## CaAg4P2 in R-3m
r2SCAN results
volume: 18.8 Å³ per atom

## Ag5 Cl8 I1 in I-4m2, no. 119
r2SCAN+rVV10 results
volume: 25.5 Å³ per atom

## Al1 Nb4 Te4 in Pbam, no. 55
r2SCAN+rVV10 results
volume: 26.4 Å³ per atom

## CsRb2I3 in P-3m1
r2SCAN+rVV10 results
volume: 51.2 Å³ per atom

## Li8 N1 Na1 Se3 in Pm-3m, no. 221
r2SCAN results
volume: 15.0 Å³ per atom

## Ga5 La3 O14 Ta1 in P321, no. 150
r2SCAN results
volume: 13.4 Å³ per atom

## H5 La1 Pt1 in C2/c, no. 15
r2SCAN results
volume: 10.6 Å³ per atom

## Au1 Cu2 Zn2 in P4/mbm, no. 127
r2SCAN results
volume: 13.6 Å³ per atom

## In2 Mg7 Zn2 in C2/m, no. 12
r2SCAN results
volume: 21.2 Å³ per atom

## La2 Ni1 S5 Sc1 in Cmc21, no. 36
r2SCAN results
volume: 20.9 Å³ per atom

## Ga4 La2 Ni1 Zn3 in P-4m2, no. 115
r2SCAN results
volume: 19.0 Å³ per atom

## Ir1 Ta6 W5 in Immm, no. 71
r2SCAN results
volume: 16.6 Å³ per atom